DFT results

Q: What does DFT-PBEsol give for monoclinic ordered La4YSbSe0.5S1.5 (C2/m)?
A: The energy of formation is -1.16 eV per atom.

Task: estimate the mBEEF result for monoclinic C5STi6 (C2/m) (remark: doubtful: it includes the strain energy of another functional's geometry).
Answer: energy of formation -0.98 eV per atom

Q: What does DFT-PBEsol give for tetragonal O6Pb2SnTi (P4/mmm)?
A: The energy of formation is -1.92 eV per atom.

Q: What does hybrid DFT (HSE06) give for tetragonal Ni2TiZn (P4/mmm)?
A: The energy of formation is -0.33 eV per atom.